NbNiOs2 (space group Cmcm) by r²SCAN => computed band-gap energy 0.00 eV
MnCrO2(OH)2 (space group Pc, No. 7) by r2SCAN+U => computed band-gap energy 1.73 eV
Y2TaReN6 (space group R3, No. 146) by HSE06 => computed band-gap energy 2.20 eV
BaNiF4 (space group Cmc21) by r2SCAN+U => computed band-gap energy 5.01 eV
Rh2VGa (space group Fm-3m) by PBE => computed band-gap energy 0.00 eV
BaBe2V2O8 (space group P-3, No. 147) by HSE06 => computed band-gap energy 5.10 eV
Be4PO2N3 (space group Cmc21, No. 36) by HSE06 => computed band-gap energy 7.23 eV
Hg4CdO5 (space group C2) by DD-r2SCANH with spin-orbit coupling => computed band-gap energy 2.83 eV